Relaxed structures from a DFT study of Si3Ge (P-4m2) with Tl on 2.08% of the Si sites (7.5×10²⁰ cm⁻³); ordered alloy, periodic array of neutral dopants, site beside 2 Si and 2 Ge, at the undoped r2SCAN lattice

They can include metastable forms, forms that only their symmetry keeps from distorting, and reference structures, such as a clean host or a free molecule. Many lattices were held, and may come from another functional.

A doped cell (16 Ge, 47 Si and 1 Tl atoms), relaxed in r2SCAN on the undoped crystal's lattice:
64
Lattice="0 0 -10.9852 7.7711 7.7711 5.4926 7.7711 -7.7711 -5.4926" pbc="T T T"
Si 5.843 -3.895 -12.379
Si 9.714 -3.742 -12.288
Ge 3.89 -3.881 -10.985
Ge 7.761 -3.857 -10.946
Ge 11.666 -3.857 -10.946
Si 7.777 -5.828 -9.581
Si 3.876 -1.928 -9.592
Si 7.751 -1.921 -9.553
Si 11.677 -1.921 -9.553
Si 7.795 1.943 -9.58
Si 11.632 1.943 -9.58
Si 5.827 -5.828 -8.244
Si 5.801 -1.915 -8.239
Si 9.714 -1.942 -8.234
Tl 1.943 1.943 -8.239
Si 5.866 1.943 -8.247
Si 9.714 1.943 -8.234
Si 13.562 1.943 -8.247
Si 5.806 -3.866 -6.925
Si 9.714 -3.891 -6.896
Si 5.814 0.009 -6.886
Si 9.714 -0.001 -6.889
Si 13.614 0.009 -6.886
Si 5.814 3.876 -6.886
Si 9.714 3.887 -6.889
Si 1.943 -0.144 -6.796
Ge 7.743 -3.876 -5.532
Ge 3.895 -0.028 -5.453
Ge 7.767 -0.004 -5.493
Ge 11.661 -0.004 -5.493
Ge 7.767 3.89 -5.493
Si 7.627 -5.828 -4.189
Si 3.906 -1.965 -4.06
Si 7.78 -1.957 -4.099
Si 11.647 -1.957 -4.099
Si 3.88 1.943 -4.089
Si 7.77 1.943 -4.096
Si 11.658 1.943 -4.096
Si 7.78 5.843 -4.099
Si 5.829 1.943 -2.751
Si 9.714 1.943 -2.752
Si 5.856 -1.97 -2.746
Si 1.943 -1.944 -2.741
Si 9.714 -1.905 -2.738
Si 1.943 1.943 -2.746
Si 9.714 5.791 -2.738
Si 5.856 5.856 -2.746
Si 1.943 0.006 -1.404
Si 5.85 -0.02 -1.432
Si 9.714 0.024 -1.405
Si 13.577 -0.02 -1.432
Si 5.85 3.906 -1.432
Si 9.714 3.861 -1.405
Ge 3.914 -0.01 -0.04
Ge 7.772 0.001 0
Ge 11.655 0.001 0
Ge 15.514 -0.01 -0.04
Ge 3.914 3.895 -0.04
Ge 7.772 3.884 0
Ge 11.655 3.884 0
Ge 7.761 7.743 0.04
Si 4.029 1.943 1.303
Si 7.751 5.806 1.432
Si 5.801 5.801 2.746

A doped cell (16 Ge, 47 Si and 1 Tl atoms), relaxed in r2SCAN on the undoped crystal's lattice:
64
Lattice="0 0 -10.9852 7.7711 7.7711 5.4926 7.7711 -7.7711 -5.4926" pbc="T T T"
Tl 7.772 -5.824 -15.024
Si 5.796 -3.877 -12.345
Si 9.748 -3.877 -12.345
Ge 7.772 -7.758 -10.988
Ge 3.861 -3.858 -10.954
Ge 7.772 -3.892 -10.988
Si 7.772 -5.825 -9.585
Si 3.86 -1.91 -9.582
Si 7.772 -1.943 -9.591
Si 11.685 -1.91 -9.582
Si 3.929 1.945 -9.581
Si 7.772 1.945 -9.587
Si 11.616 1.945 -9.581
Si 5.83 -5.826 -8.253
Si 9.714 -5.826 -8.253
Si 5.81 -1.921 -8.27
Si 9.734 -1.921 -8.27
Si 1.936 -1.92 -8.23
Si 13.609 -1.92 -8.23
Si 5.853 1.945 -8.242
Si 9.691 1.944 -8.243
Si 2.108 1.945 -8.129
Si 13.436 1.946 -8.129
Si 5.815 -3.862 -6.943
Si 9.729 -3.862 -6.943
Si 1.977 -0.004 -6.853
Si 5.831 0.001 -6.896
Si 9.713 0.001 -6.896
Si 13.567 -0.004 -6.853
Si 5.832 3.889 -6.897
Si 9.713 3.889 -6.897
Ge 7.772 -3.76 -5.619
Ge 3.9 -3.893 -5.506
Ge 11.645 -3.894 -5.506
Ge 3.912 -0.022 -5.462
Ge 7.772 0.014 -5.491
Ge 11.633 -0.022 -5.461
Ge 3.912 3.913 -5.461
Ge 7.772 3.877 -5.491
Si 3.914 -1.971 -4.09
Si 11.631 -1.971 -4.09
Si 7.772 -1.933 -4.096
Si 3.895 1.945 -4.091
Si 7.772 1.945 -4.085
Si 11.65 1.945 -4.091
Si 7.772 5.823 -4.096
Si 1.963 -1.96 -2.778
Si 5.837 -1.961 -2.738
Si 9.708 -1.961 -2.737
Si 5.83 1.945 -2.741
Si 9.714 1.945 -2.741
Si 1.958 -0.02 -1.45
Si 13.587 -0.02 -1.45
Si 5.826 -0.005 -1.405
Si 9.718 -0.005 -1.405
Si 5.828 3.895 -1.405
Si 9.717 3.895 -1.406
Ge 3.873 0.012 -0.012
Ge 7.772 0.002 -0.006
Ge 11.672 0.012 -0.012
Ge 7.773 3.889 -0.005
Si 7.772 5.834 1.394
Si 5.81 5.811 2.715
Ge 7.772 7.652 5.367
